LaRu$_2$In$_2$B (No. 123), C substitutional on B (C$_\text{B}$), sublattice concentration 1/4 | PBEsol | substitution energy 0.93 eV
TiRh3 (Pm-3m), Ge substituting for Ti, 1 in 8 | HSE06 (remark: doubtful: it includes the strain energy of another functional's geometry) | substitution energy 1.42 eV
CaAgCu$_4$ (No. 216), Na substitutional on Ca (Na$_\text{Ca}$), sublattice concentration 1/4 | N12 | substitution energy 1.19 eV
Nb$_2$W$_2$Se$_7$Te (No. 1), I substitutional on Se (I$_\text{Se}$) (site 3 of 7), sublattice concentration 1/14 | HSE06+D3(BJ) (remark: doubtful: the cells may differ in a second way, such as a distortion that only some of them made, so their differences needn't come from the stated change) | substitution energy -0.03 eV
Ta$_3$V$_3$O$_{13}$ (No. 8), N substitutional on O (N$_\text{O}$) (site 12 of 13), sublattice concentration 1/26 | r2SCAN | substitution energy 3.16 eV
BaCrS$_2$ (No. 129), Cs substitutional on Ba (Cs$_\text{Ba}$), sublattice concentration 1/8 | r2SCAN+rVV10 (remark: doubtful: it includes the strain energy of another functional's geometry) | substitution energy 2.36 eV
KCdCl$_3$ (potassium trichlorocadmate) (No. 74), Ga substitutional on Cd (Ga$_\text{Cd}$), sublattice concentration 1/6 | r2SCAN (remark: doubtful: it includes the strain energy of another functional's geometry) | substitution energy 1.35 eV
Na$_2$LiScCl$_6$ (No. 146), Cd substitutional on Na (Cd$_\text{Na}$) (site 2 of 2), sublattice concentration 1/6 | vdW-DF-cx (remark: doubtful: it includes the strain energy of another functional's geometry) | substitution energy 3.35 eV
Nb$_5$Mo (No. 123), Ti substitutional on Nb (Ti$_\text{Nb}$) (site 1 of 3), sublattice concentration 1/20 | r2SCAN | substitution energy 0.21 eV
Ge7S3SeTe3 (P1), C substituting for Ge (site 3 of 7), 1 in 14 | PBEsol | substitution energy 3.99 eV
Y$_2$Ir$_4$NiGa$_3$ (No. 21), Ge substitutional on Ga (Ge$_\text{Ga}$) (4-fold site), sublattice concentration 1/9 | r2SCAN+SOC (remark: doubtful: it includes the strain energy of another functional's geometry) | substitution energy -0.03 eV
HfIn2 (P4/mmm), Sn substituting for In, 1 in 16 | rMS-RPBEl (remark: doubtful: it includes the strain energy of another functional's geometry) | substitution energy -0.38 eV
Ca$_5$Ag$_2$Al (No. 69), Si substitutional on Al (Si$_\text{Al}$), sublattice concentration 1/4 | PET-OMat-S (machine-learned potential) | substitution energy -0.41 eV
Cs$_2$Tl$_3$Br$_5$ (No. 12), Pb substitutional on Tl (Pb$_\text{Tl}$) (6-fold site), sublattice concentration 1/9 | r2SCAN+rVV10 | substitution energy 1.39 eV
Ba$_2$In$_2$O$_5$ (barium indium oxide) (No. 15), Pb substitutional on In (Pb$_\text{In}$), sublattice concentration 1/8 | SG4 | substitution energy 1.56 eV
MgCd$_2$Hg$_4$Te$_7$ (No. 1), Al substitutional on Cd (Al$_\text{Cd}$) (site 2 of 2), sublattice concentration 1/4 | SCAN+rVV10 (remark: doubtful: it includes the strain energy of another functional's geometry) | substitution energy 0.41 eV
SrMg$_6$Zn$_4$ (No. 187), Ca substitutional on Mg (Ca$_\text{Mg}$) (12-fold site), sublattice concentration 1/18 | PBEsol | substitution energy 0.08 eV
Sn$_3$Ge$_5$SeTe$_7$ (No. 1), P substitutional on Te (P$_\text{Te}$) (site 2 of 7), sublattice concentration 1/14 | PET-OMAD-S (machine-learned potential) | substitution energy 0.49 eV
WNi$_9$Sn$_2$ (No. 123), Cd substitutional on Sn (Cd$_\text{Sn}$), sublattice concentration 1/8 | PBEsol | substitution energy 0.57 eV
Pb$_6$Se$_5$Te (No. 164), Na substitutional on Pb (Na$_\text{Pb}$) (site 1 of 3), sublattice concentration 1/18 | PBEsol | substitution energy -0.57 eV
L12 Ag$_3$In, Ru substitutional on Ag (Ru$_\text{Ag}$), sublattice concentration 1/24 | PET-OMat-S (machine-learned potential) | substitution energy 1.02 eV
HfV$_2$MoO$_{10}$ (No. 31), Ti substitutional on vanadium (Ti$_\text{V}$) (site 2 of 2), sublattice concentration 1/4 | PBEsol | substitution energy 0.91 eV
InGa$_6$P$_7$ (No. 1), Zn substitutional on Ga (Zn$_\text{Ga}$) (site 2 of 3), sublattice concentration 1/12 | r2SCAN+SOC (remark: doubtful) | substitution energy 1.00 eV
CdZnO$_2$ (No. 160), Cl substitutional on O (Cl$_\text{O}$) (next to 3 Cd and 1 Zn), sublattice concentration 1/16 | MACE-MPA-0 (machine-learned potential) | substitution energy 1.21 eV
Ge6SSeTe4 (P3m1), P substituting for S, 1 in 4 | MACE-MPA-0 (machine-learned potential) (remark: doubtful: it includes the strain energy of another functional's geometry) | substitution energy 0.82 eV
W$_3$Mo$_2$Ge$_2$Si$_8$ (No. 12), In substitutional on Ge (In$_\text{Ge}$), sublattice concentration 1/6 | MS-PBEl (remark: doubtful: it includes the strain energy of another functional's geometry) | substitution energy 1.74 eV
1T-stannic selenide (No. 164), Te substitutional on Se (Te$_\text{Se}$), sublattice concentration 1/18 | r2SCAN+D3(BJ) | substitution energy 0.56 eV
BaCa$_3$Al$_8$ (No. 156), Hf substitutional on Ca (Hf$_\text{Ca}$) (next to 12 Al, 3 Ba and 1 Ca), sublattice concentration 1/9 | PET-OMat-S (machine-learned potential) | substitution energy 0.87 eV
Sr$_4$PbS$_5$ (No. 139), Sb substitutional on S (Sb$_\text{S}$) (next to 6 Sr), sublattice concentration 1/25 | PBEsol | substitution energy 4.17 eV
HfRh$_6$Sn (No. 123), Bi substitutional on Sn (Bi$_\text{Sn}$), sublattice concentration 1/4 | PET-OMat-S (machine-learned potential) | substitution energy 1.14 eV
VWCr$_2$ (No. 123), Bi substitutional on W (Bi$_\text{W}$), sublattice concentration 1/8 | r2SCAN | substitution energy 2.87 eV
B-type Sc2O3 (C2/m), Se substituting for O (site 3 of 5), 1 in 27 | r2SCAN | substitution energy 5.70 eV